{"formula": "LaMn4Am3O12", "sg": "Pm", "xc": "r²SCAN+U", "partial DOS of La 5d states at EF per eV and La atom": 0.002, "partial DOS of La 4f states at EF per eV and La atom": 0.002, "partial DOS of Mn 3d states at EF per eV and Mn atom": 0.036, "partial DOS of Am 6d states at EF per eV and Am atom": 0.004, "partial DOS of Am 5f states at EF per eV and Am atom": 0.23, "partial DOS of O 2p states at EF per eV and O atom": 0.015}
{"formula": "BaCaSb", "sg": "P4/nmm, #129", "xc": "r²SCAN+rVV10", "spontaneous magnetization [T]": 0.10, "spin polarisation P(EF) [%]": 84}
{"formula": "LaAgOTe", "sg": "P4/nmm, #129", "xc": "r²SCAN + spin-orbit coupling", "hole-band spin splitting [meV]": 0.00, "linear spin-splitting coefficient for holes [eV Å]": 0.00, "conduction-electron spin splitting [meV]": 0.00, "conduction-band spin-splitting coefficient α [eV Å]": 0.00}
{"formula": "Sc₆MgCo₂", "sg": "Immm, #71", "xc": "DFT (r2SCAN)", "normalized volume derivative of the magnetic moment, (V/M)(dM/dV)": 24.6, "bulk modulus [GPa]": 66.1}
{"formula": "SrMg₃Pt", "sg": "P2₁/m, #11", "xc": "DFT (r2SCAN)", "CIELAB lightness L*": 86, "a*": 1, "CIELAB yellow-blue coordinate b*": 4, "CIELAB chroma C*": 4}
{"formula": "KGdSe4", "sg": "P4/nbm", "xc": "r²SCAN+rVV10", "shortest Se–Se bond length [angstrom]": 2.40, "NN Gd–Se separation [angstrom]": 2.99, "NN K–Se separation [angstrom]": 3.39}
{"formula": "G-type lanthanum disilicate", "xc": "DFT (r2SCAN)", "conduction-band effective mass [m₀]": 17.00}
{"formula": "Hf₂CoPdCu₂Al₂", "sg": "P-4m2, #115", "xc": "DFT (r2SCAN)", "density of states at the Fermi energy including spin-orbit interaction [per eV per atom]": 0.34}
{"formula": "Ca₂ScPd₉", "sg": "P4/mmm, #123", "xc": "DFT (r2SCAN)", "per-atom electron population of the occupied Sc(3d) states": 1.7, "DOS-weighted average of E − EF over occupied Sc 3d states [eV]": -2.68, "per-atom electron population of the occupied Pd(4d) states": 9.5, "DOS-weighted average of E − EF over occupied Pd 4d states [eV]": -2.41}
{"formula": "Fe3SnGe", "sg": "R-3m", "xc": "DFT (r2SCAN)", "shear elastic modulus [GPa]": 50.8, "modulus of elasticity in tension [GPa]": 129, "transverse contraction ratio": 0.27, "D_calc [g/cm3]": 7.79, "bulk modulus [GPa]": 92.9, "universal anisotropy index (5G_V/GR + KV/KR − 6)": 1.3}
{"formula": "Rb₂YPaTe₄", "sg": "P2/m, #10", "xc": "r²SCAN+rVV10", "formation energy [eV per atom]": -1.4}
{"formula": "TbNi₂Sb₂", "sg": "P4/nmm, #129", "xc": "DFT (r2SCAN)", "volume-normalized absorption cross section of a small nanosphere in water (400–700 nm) [μm²/μm³]": 17, "volume-normalized absorption cross section of a small nanosphere in water (700–1350 nm) [μm²/μm³]": 6.8}